Simulation summary

## Ga3 In1 Se4 (space group P2/m), 2D form, 2 ML
rVV10 results
IP: 5.60 eV

## (100) F1 O1 Pu1 surface (space group P4/nmm), t_film = 9.8 Å
r2SCAN results
IP: 2.01 eV

## Br1 Rh1 Te1, bromine-site oxygen (O_Br) in a sheet, 1 in every 12 substituted
PBEsol results
IP: 5.24 eV

## (110) CaCl2-type PtO2 surface, t_film = 6.4 Å
r2SCAN results
IP: 6.95 eV